PBEsol predicts that Si substituting for Al in GaAlP2 (I-42d) (1 in 8) (remark: doubtful) has a net spin magnetic moment per cell of 0.168 μB and a maximum local spin moment of 0.012 μB.